We ran PBEsol at r²SCAN's lattice on C on O's site in HfO2 (Pca21) (charge +3, at a 4-fold site of O, C1 symmetry, local vibrational mode: the highest of 2) (remark: its lab check passed, but had no case like this) and found that its harmonic wavenumber is 1041 cm-1.
We ran RPBE//rev-vdW-DF2 on MoO(OH)Br$_2$/MoSi$_2$(110) (tetragonal phase, Mo/Si-terminated) (remark: the same calculation in rev-vdW-DF2 missed its lab check) and found that its formation energy (against Mo(s), HBr(g), H2O(g) and H2(g)) is -3.14 eV.
We ran r2SCAN on an O atom (bonded to 2 In and 1 Zn; to 2 In and 2 Zn without the defect; 2.73 Å from the defect) at an O vacancy holding one H (charge -1; as H on metal; the missing O was bonded to 1 In, 1 Ga and 1 Zn; nearest metals Zn at 1.5 Å, In at 2.1 Å, Ga at 2.5 Å, Zn at 3.3 Å and Zn at 3.4 Å) in amorphous indium gallium zinc oxide with an atomic ratio of In:Ga:Zn = 5:1:3 (remark: not checked against measurements; a learned potential made the glass; it may ionize in a larger cell; metals trap two of the electrons, and in HSE06 such forms are almost never as stable as charge +1; without the cell's charged background, about 0.2 eV higher per unit of positive charge; with the core hole its sign may differ) and found that its initial-state O 1s binding-energy shift (relative to its element's mean in the defect-free film) is -0.49 eV and its initial-state O 1s binding-energy shift (relative to the same atom without the defect) is -0.36 eV.
When the recoil ejection of H from the surface of AlN(0001) with NH$_2$ on three in four of the top Al atoms and NH$_3$ on the rest (kick along the outward normal to the H atom, which has 1 H-N bond to the surface and is outermost, 1.00 nm² cell at 0 K) is calculated with r²SCAN molecular dynamics (remark: not checked against measurements), the threshold recoil energy is 5.59 eV and the ratio of the threshold recoil energy to the frozen-atom removal energy is 1.13.
When zinc blende GaN with Mg on 8.33% of the cation sites and Sn on 8.33% of the cation sites (stress-free, one quasi-random Ga40Mg4Sn4N48 cell) is calculated with r²SCAN+rVV10 (remark: the same calculation in HSE06 missed its lab check), the theoretical band gap (counting any defect levels) is 1.55 eV.
We ran RPBE//rev-vdW-DF2 on CH3CH2I adsorbed on Ru(0001) precovered with 0.6 cymene per nm² (1.59 nm² cell, cymene: p-cymene) (remark: the same calculation in rev-vdW-DF2 missed its lab check on clean surfaces) and found that its adsorption energy (negative if bound) is -0.28 eV.
When Mo3Si (Pm-3n) (Cr3Si-type structure, in shear on (001) along [010], other stresses relaxed) is calculated with r2SCAN (remark: not checked against measurements; in r2SCAN an instability sets in before the peak), the engineering shear strain at the peak stress is 35 %.
We ran r²SCAN+rVV10 on an I atom (bonded to H, and to Al of the surface) of intact adsorbed HI on pristine (0001) facet of α-phase Al$_2$O$_3$ (coverage 0.73 per nm²) (remark: at best metastable, as a reacted form is lower) and found that its bond length I-H is 1.62 Å, its bond length I-Al (to the surface) is 2.81 Å and its height above the adsorbate-free surface's top heavy atom is 3.0 Å.
When a surface As atom (bonded to 2 Ga, and to O of the adsorbate; 1.3 Å above the adsorbate-free surface's top heavy atom) beside intact adsorbed O3 on pristine GaAs (110) facet (coverage 0.74 per nm²) is calculated with PBEsol ΔSCF on r²SCAN+rVV10 geometries (remark: its lab check passed, but had no case like this; its calibration, in a metal, may not carry over; at best metastable, as a reacted form is lower; a bond of the surface opens), the core-level As 3d5/2 binding energy (from the vacuum level of the adsorbate-free surface, calibrated to one measured line) is 46.43 eV.
We ran rev-vdW-DF2//r²SCAN+rVV10 on the etch step (*Ge)GeF3 + Cl2(g) → *GeCl + GeClF3(g) (Cl2 breaking the last Ge-Ge back bond; once the site has reacted with 2 F2) on Ge(110) with a full layer of F, one on each top Ge atom (1.36 nm² cell) (remark: not checked against measurements) and found that its reaction energy (from the separated reactants to the separated products) is -2.65 eV.
When an O atom (bonded to 3 In; 3.01 Å from the defect) at an O vacancy holding one H (charge -1; as H on metal; the missing O was bonded to 3 In; nearest metals In at 1.7 Å, In at 1.9 Å, In at 2.2 Å, In at 3.3 Å and In at 3.7 Å) in In$_2$O$_3$ (amorphous) is calculated with LAK on r²SCAN geometries (remark: such values missed their lab check; a learned potential made the glass; the structure isn't a minimum in HSE06; it may ionize in a larger cell; metals trap two of the electrons, and in HSE06 such forms are almost never as stable as charge +1), the quadrupole coupling C_Q of ¹⁷O is 4.21 MHz.
We ran TASK on interstitial H near the interfaces of the ZrO$_2$/SiO$_2$/Si(001) structure (0.7 Å into the amorphous SiO2 from interface 2, the first interface of SiO2 with ZrO2, bonded to 1 O at charge +1, bonded to 1 Zr at charge -1) (remark: one site in one model; one charge is only metastable; the H stays a proton, with its electrons on the stack's own atoms; the same calculation in HSE06 missed its lab check) and found that its transition level above valence band of Si (+1/0) is 2.60 eV.